Simulation summary

At the DFT-HSE06 level, LuBi2O4At in P4/mmm shows a computed widest gap near the Fermi level of 1.230 eV and a computed gap between filled and empty levels of 1.230 eV. According to DFT-r2SCAN, HfZn8 in I4/mmm has a density of states within about 0.2 eV of the Fermi level of 0.315 states/eV per atom. At the WC level, the neutral point defect V_Pd in BaIr2PdGa4 in R-3m (32-atom simulation cell) shows a density of states within about 0.4 eV of the Fermi level of 0.409 states/eV per atom. At the r2SCAN+rVV10 level, the point defect Ag_Rh in V6RhGa in Pm-3 (1/4 substitution) shows a substitution energy of 2.72 eV. According to DFT-HSE06, the BeHgZnTe3(010) surface in Imm2 (6.4 Å thick film) has a computed smallest direct gap of 1.858 eV. According to SevenNet-l3i5 (machine-learned potential), Ca2RhF8 in C2/m has a bulk modulus of 61 GPa. At the BEEF-vdW level, Nb3WMo2 in Cm shows a density of states within about 0.2 eV of the Fermi level of 0.609 states/eV per atom. According to SCAN+rVV10, CaFeSn3 in I4mm (remark: doubtful: it includes the strain energy of another functional's geometry) has a formation energy of -0.21 eV per atom. According to DFT (LDA), the point defect Sb_S in CdHg3STe3 in Amm2 (1/4 substitution) (remark: doubtful: it includes the strain energy of another functional's geometry) has a substitution energy of 0.99 eV. According to v2-sregTM, a sheet of NbS2 in P-6m2 (4 layers) has a work function of 6.22 eV. According to DFT-r2SCAN, the rutile molybdenum dioxide(110) surface in P4_2/mnm (3.5 Å thick film) has a work function of 5.68 eV. As measured, MoO2 (P21/c) has a work function of 5.9 eV (photoemission spectroscopy). At the DFT-HSE06 level, the point defect N_O in La5Si3O in P6_3/mcm (1/4 substitution) shows a substitution energy of 3.02 eV.